{"compound": "orthorhombic manganese orthovanadate", "method": "r2SCAN+U", "remark": "the magnetic order is undecided", "total magnetic moment per atom [μ_B/atom]": 0.00}